First-principles data

RPBE//r2SCAN+rVV10 predicts that the reaction Sr(py)* + pyridine(g) → Sr(py)2* (py = pyridine) at a top Sr atom (originally bonded to 7 F) on (111) facet of SrF2 (1.29 nm² cell) (remark: not checked against measurements; a state may be metastable; crowded by its periodic images) has a reaction energy of ligand uptake of 0.65 eV. harmonic transition-state theory on r2SCAN+rVV10//rev-vdW-DF2 gives the reaction Ni(Me-amd)* + H* → Ni* + HMe-amd* on Al-terminated Ni2Al3(10-11) (HMe-amd: N,N'-dimethylacetamidine, Me-amd: N,N'-dimethylacetamidinate) (remark: the same calculation in rev-vdW-DF2 missed its lab check on barriers) a lg(kf/s⁻¹) at 200 °C, site-normalised, unit coverages of -6.1, a lg(kf/s⁻¹) at 300 °C, site-normalised, unit coverages of -3.0, a lg(kf/s⁻¹) at 400 °C, site-normalised, unit coverages of -0.8 and a log10 kb (s⁻¹ per site, unit coverages) at 300 °C of 3.2. r2SCAN+rVV10 gives the etch step H(g) → H (on the site's neighbour Si), with the surface's Si-Si parted (the first reaction of H• near the Si-Si back bond of (*Ge)(*GeF)(*Si)SiF) on (2×1)-reconstructed Si0.5Ge0.5(100) surface with each dimer atom terminated by one fluorine atom (near the site: one Si that starts bonded to Si at 2.35, Si at 2.36, Si at 2.37 and Ge at 2.40 Å, 1.22 nm² cell) (remark: its k-points omit Γ, so the gap may be too wide; one random arrangement of the alloy) a highest occupied orbital energy of the initial slab on the absolute vacuum scale of -7.05 eV and a slab LUMO energy vs. vacuum before the reaction step of -5.64 eV. rev-vdW-DF2 predicts that the band of the rock of SiH3 bonded to Ge (2 modes per cell) at the reacting site after the step SiH3CH3(g) → SiH3* + CH3* (at the two atoms of one dimer (bare Si and bare Ge)) on Si(001)-2×1 with all other surface sites capped by H (2.4 nm² cell) (remark: not checked against measurements; the product may have lower forms) has a per-cell infrared absorption intensity for light polarized normal to the surface of 0.7 km/mol. HSE06 on r2SCAN geometries predicts that an O atom (bonded to 4 In; 3.69 Å from the defect) at interstitial H (charge +1; as a hydroxyl; nearest metals In at 2.6 Å, In at 2.6 Å, In at 2.6 Å, In at 2.7 Å and In at 2.8 Å) in In2O3 (amorphous) (remark: such values missed their lab check; a learned potential made the glass) has a C_Q(¹⁷O) of -0.79 MHz. LAK ΔSCF on r2SCAN geometries gives an O atom (neighbours In at 2.11 Å (which has 6 O), In at 2.11 Å (5 O), In at 2.15 Å (6 O); 2.52 Å from the defect) at an O vacancy holding one H (charge -1; as H on metal; the missing O was bonded to 2 In and 2 Zn; nearest metals Zn at 1.8 Å, Zn at 2.0 Å, In at 2.1 Å, In at 2.6 Å and Zn at 3.8 Å) in InGaZnO4 (amorphous) (remark: not checked against measurements; a learned potential made the glass; it may ionize in a larger cell; metals trap two of the electrons, and in HSE06 such forms are almost never as stable as charge +1; without the cell's charged background, about 0.2 eV higher per unit of positive charge) an O 1s core-level shift (CLS) from the mean O binding energy in the pristine film of -1.01 eV. harmonic transition-state theory on optB88-vdW//rev-vdW-DF2 gives HCOOH* → COOH* + H* on Ir(111) with 2.5 Me-amd per nm² (1.61 nm² cell, Me-amd: N,N'-dimethylacetamidinate) (remark: the same calculation in rev-vdW-DF2 missed its lab check on clean surfaces' barriers) a decadic logarithm of the forward rate coefficient in s⁻¹ at 200 °C of 4.0, a decadic logarithm of the forward rate coefficient in s⁻¹ at 300 °C of 5.3, a decadic logarithm of the forward rate coefficient in s⁻¹ at 400 °C of 6.2 and a log10 kb (s⁻¹ per site, unit coverages) at 300 °C of 1.9. hybrid DFT (HSE06) gives Bi on Mg's site in MgZnSe2 (space group P-4m2) (an ordered alloy) (remark: this charge state isn't settled) a Bi–Se nearest-neighbour bond length for charge +2 of 2.70 Å and a Bi off-site displacement, q = +2 of 0.01 Å. DD-PBE0 on HSE06 geometries predicts that Pt replacing Al (PtAl) in sapphire (aluminum oxide) (charge -2, spin 1/2, about C1 symmetry, nucleus: Al with 6 O at 1.86 to 1.97 Å, 4.59 Å from the atom with the most spin) (remark: this charge is never the stable one) has a ²⁷Al CQ of 1.76 MHz and a spin-up minus spin-down electron count in the atom's Voronoi cell of 0.002 electrons. PBEsol ΔSCF on r2SCAN geometries predicts that a pair made of Y replacing Hf and Zr replacing Hf (YHf–ZrHf) in monoclinic hafnia (space group P2_1/c) (charge -1, atom: Zr with 7 O at 1.99 to 2.27 Å, part of the defect) (remark: such values missed their lab check, which had only other elements) has a ΔEB(Zr 3d) relative to Zr_Hf (q = 0) of -0.31 eV. CCSD(T)//ωB97X-D3(BJ) predicts that the gas-phase ion-pair formation e⁻ + ScH(iPr)2 → Sc(iPr)2⁺ (rearranged) + H⁻ + e⁻ (remark: not checked against measurements) has a minimum energy thermochemically required for the reaction at 0 K of 7.43 eV. binary-encounter-Bethe (BEB) theory on G0W0 levels//ωB97X-D3(BJ) predicts that gaseous MoI2 (name: molybdenum diiodide) (remark: not checked against measurements) has a maximum total electron-impact ionization cross section of 17.3 Å² and an electron ionization (EI) cross-section peak energy of 56 eV. RPBE on rescaled rev-vdW-DF2 geometries gives Zr in place of one Si atom 5.1 Å below the Si/Ti-terminated Ti5Si3(0001) surface (remark: the same calculation in rev-vdW-DF2 missed its lab check on pure metals) a reaction energy ΔE for host + Zr(s) → Zr-substituted host + Si(s) of 3.87 eV. RPBE on rescaled r2SCAN geometries gives S migration by the interstitial mechanism in ZrSi2 (space group Cmcm) (at rest S takes a site of Si and pushes that atom out) (remark: not checked against measurements) a 3D migration energy barrier Em without zero-point correction of 2.08 eV and an Em for 3D diffusion (incl. r2SCAN ZPE) of 2.09 eV. DFT (r2SCAN) predicts that B on O's site in MgO (space group Fm-3m) (neutral, 3 unpaired electrons) has a diagonal element of the isotropic on-site force-constant matrix of B of 14.0 eV/Å². hybrid DFT (HSE06) predicts that Re replacing Al (ReAl) in ordered In0.75Al0.25As (space group P-43m) (an ordered alloy) (remark: spin-orbit coupling matters here, and is left out; less sure for a partly filled d or f shell; a charge may not be stable) has an ε(2+/+) − Ev of 0.20 eV and an Ec − ε(2+/+) of 0.83 eV. RPBE//rev-vdW-DF2 predicts that the surface reaction AlH(CH3)2(ads) → Al(CH3)2(ads) + H(ads) on Al/Ir-terminated IrAl(110) initially covered with CH2CHCH2 at 2.9 per nm² (1.02 nm² cell) (remark: this method puts whole depositions too far uphill) has a reaction energy for separately adsorbed reactants and products of -0.06 eV. r2SCAN molecular dynamics gives the recoil ejection of Mo from the surface of initially clean Mo(110) surface with S at a coverage of 1.2 × 10¹⁴ cm⁻² (kick along the outward normal to the Mo atom, which has 10 Mo-Mo and 1 Mo-S bonds to the surface and lies 1.66 Å below the highest atom, 0.84 nm² cell at 0 K, one trajectory after a recoil of 7.748 eV) a potential energy change ΔV at 146.1 fs along the trajectory of 6.71 eV, a potential energy change ΔV at 192.81 fs along the trajectory of 6.89 eV and a potential energy change ΔV at 252.26 fs along the trajectory of 7.19 eV. PBEsol on HSE06 geometries predicts that a pair made of Ti replacing Al and Zr replacing Al (TiAl–ZrAl) in aluminum nitride (charge +1, spin 1/2, about Cs symmetry, nucleus: Zr with 5 N at 2.03 to 2.87 Å, part of the defect, 3.12 Å from the atom with the most spin) has a spin-up minus spin-down electron count in the atom's Voronoi cell of 0.103 electrons. LAK on r2SCAN geometries predicts that an In atom (bonded to 5 O; 3.56 Å from the defect) at an O vacancy holding one H (charge +1; as H on metal; the missing O was bonded to 3 In; nearest metals In at 1.7 Å, In at 2.0 Å, In at 3.3 Å, Zn at 3.5 Å and In at 3.6 Å) in In-Zn-O in the amorphous phase (In:Zn at. ratio 2:1) (remark: such values missed their lab check, which had only other elements; a learned potential made the glass; includes a lasting rearrangement of the glass; the sign means little, as η is near 1) has a ¹¹⁵In quadrupolar coupling constant C_Q of 155 MHz. DD-r2SCAN gives B on C's site next to Be on C's site in C (space group Fd-3m) (in its lowest form at each charge) (remark: the pair may not be bound) a ΔV_rel (q = -2, EF = EV) of 5.9 Å³, a relaxation volume ΔV_rel of the -2 charge state, Fermi energy at the conduction band edge of 4.2 Å³, a dΔE_f/dε for (001) in-plane biaxial strain (positive in tension), q = -2, εF = 0 at the VBM of -308 meV/%, a lowest slope of formation energy vs. tensile strain among defect orientations, uniaxial stress along [110], charge -2, Fermi level at the valence band maximum of -187 meV/% and a max ∂E_form/∂ε for [110] uniaxial stress, tension positive, maximum taken over orientations, charge state q = -2, εF = VBM of -118 meV/%. optB88-vdW//rev-vdW-DF2 predicts that the reaction Ni(Me-amd)2* → Ni(Me-amd)* + Me-amd* on Al-terminated NiAl(100) (Me-amd: N,N'-dimethylacetamidinate) (remark: this method puts whole depositions too far uphill) has a reaction energy for separately adsorbed reactants and products of -1.07 eV. TASK gives a near-interface H_i at the Al0.25Ga0.75N(0001)/Al2O3 interface (5.0 Å into the Al0.25Ga0.75N from interface 2, the N face, (000-1), of Al0.25Ga0.75N against Al2O3, bonded to 1 N at charge +1, bonded to 1 Al + 2 Ga at charge -1) (remark: one site in one model; the same calculation in HSE06 missed its lab check) an effective Hubbard correlation energy U of the defect at charge 0 of -1.99 eV. DFT (r2SCAN) predicts that an O atom (bonded to 3 In and 1 Ga; 2.87 Å from the defect) at an O vacancy (charge +2; the missing O was bonded to 1 In and 2 Ga; nearest metals Ga at 2.4 Å, In at 2.5 Å, Ga at 3.4 Å, In at 3.4 Å and Ga at 3.4 Å) in a-In–Ga–Zn–O with cation ratio In:Ga:Zn = 2:3:1 (remark: such values missed their lab check; a learned potential made the glass; includes a lasting rearrangement of the glass) has a C_Q(¹⁷O) of 3.56 MHz and an asymmetry parameter η of the electric field gradient tensor of 0.64. transition-state theory with Eckart tunneling on ωB97M-V//ωB97X-D3(BJ) gives the gas-phase insertion SiHCl3 + GeH2 → GeH3SiCl3 (remark: this method missed its lab check on rates; a lower saddle may exist; overstated, as the saddle lies below the reactants; may be far slower at low pressure) a log₁₀ of the second-order rate constant (cm³ molecule⁻¹ s⁻¹) in the infinite-pressure limit at 100 °C of -13.7, a log₁₀ of the second-order rate constant (cm³ molecule⁻¹ s⁻¹) in the infinite-pressure limit at 200 °C of -13.7, a log₁₀ of the second-order rate constant (cm³ molecule⁻¹ s⁻¹) in the infinite-pressure limit at 300 °C of -13.6 and a log₁₀ of the second-order rate constant (cm³ molecule⁻¹ s⁻¹) in the infinite-pressure limit at 400 °C of -13.6. hybrid DFT (HSE06) predicts that interstitial O near the interfaces of the HfO2/SiO2 stack on Si(110) (1.1 Å into the amorphous SiO2 from interface 1, the upper (110) face of Si against SiO2, bonded to 2 Si at charge 0, bonded to 2 Si at charge -2) (remark: one site in one model; the defect moves or rebonds away from this site) has a net spin magnetic moment in charge state 0 of 0.00 Bohr magnetons, a nearest-neighbor distance of the O atom, to Si, charge state 0 of 1.609 Å and an intrinsic atomic orbital (IAO) partial charge of O in charge state 0 of -0.88 e. r2SCAN with a full core hole gives an O atom (neighbours Ga at 1.95 Å (which has 4 O), Zn at 1.98 Å (4 O), In at 2.14 Å (5 O), In at 2.27 Å (6 O)) in a-In–Ga–Zn–O with cation ratio In:Ga:Zn = 5:1:6 (defect-free, quenched sample 6, 1 eV broadening, energy scale calibrated to ZnO's measured peak) (remark: not checked against measurements; a learned potential made the glass) a cross section at the 1st of 4 maxima in the O K-edge NEXAFS spectrum of 1.07 Mb, a cross section at the 2nd of 4 maxima in the O K-edge NEXAFS of 0.93 Mb, an O K-edge XAS peak height (absolute cross section, 3rd of 4 peaks) of 0.86 Mb and an O K-edge XAS peak cross-section (peak 4 of 4) of 0.35 Mb. r2SCAN+rVV10 gives an O-vacancy defect close to the Al2O3 (amorphous)/SnO(001) heterointerface (6.0 Å into the amorphous Al2O3 from interface 1, total charge +1, reaction: H in the O vacancy → the vacancy + H on a nearby anion) (remark: one path at one site in one model; only H's modes are counted; not checked against measurements) a ΔZPE of the forward barrier for H of -0.062 eV, a ΔZPE of the forward barrier for D of -0.044 eV, a ZPE correction to the reverse activation energy (H) of -0.143 eV, a ZPE(transition state) − ZPE(final state) for deuterium of -0.101 eV, a ΔZPE of reaction for H of 0.081 eV and a difference in zero-point energy between products and reactants, with deuterium of 0.057 eV. hybrid DFT (HSE06) gives a pair made of antisite Si on the N sublattice and antisite Si on the N sublattice (SiN–SiN) in beta-silicon nitride (space group P6_3/m) (charge -1, spin 1/2, on the N site with 3 Si at a mean 1.73 Å and the N site with 3 Si at a mean 1.73 Å, about C1 symmetry, nucleus: Si with 4 N at 1.72 to 1.80 Å, 2.7 Å from the atom with the most spin) (remark: this charge is never the stable one; the isotropic part lacks core polarization) an A_iso(²⁹Si) of 0.38 MHz and an anisotropic HF interaction constant b for ²⁹Si (defined by A∥ = a + 2b) of -11.1 MHz. rev-vdW-DF2 on r2SCAN+rVV10 geometries gives the reaction Al-O + NH3 → Al-NH2 + H-O of one molecule with one Al-O bond in amorphous phase of Al3O3N (mean over 3 typical bonds) (remark: barely checked against measurements; a learned potential made the glass; probably about 0.2 eV too low, to judge by coupled cluster on molecules; the search is unsure in glasses with a metal; at some sites the attacked bond doesn't fully break; at some sites it includes a lasting rearrangement of the glass; at some sites a higher saddle may lie on the way) a TS energy (relative to the isolated molecule and bare glass) of 3.39 eV. LC-ωPBE-D3(BJ)/SMD//B3LYP-D4 predicts that HF2⁻-mediated Al–N bond scission in the AlN model cluster Al(OH)2(H2O)-NHAl(OH)2(H2O) in water (3 further explicit waters, etchant at 1 mol/L, a path on which the metal first binds the new group) (remark: this method missed its lab check; includes the metal's uptake of water; the metal may hold too few waters; forms with a further bridge, which can be much lower, were left out) has a free energy of the Al–F bond-forming transition state TS1 relative to the isolated reactants at 25 °C of 20.0 kJ/mol, a ΔG of the first intermediate (bond unbroken, new non-aqua ligand on the metal) vs. separated reactants at 25 °C of -31.1 kJ/mol and a relative free energy of TS2 at 25 °C (Al-F bond formation, separated reactants taken as zero) of -10.9 kJ/mol. r2SCAN+rVV10//rev-vdW-DF2 predicts that the reaction CNH2* → NH2* + C* on Sc/Si-terminated ScSi(010) (axes c < a < b) (remark: not checked against measurements) has a reaction energy for separately adsorbed reactants and products of -0.96 eV.